[DFT (PBEsol)] ZnLiCsO₂ [I4̄m2]: highest zone-centre vibration of the computed cell = 539.2 cm⁻¹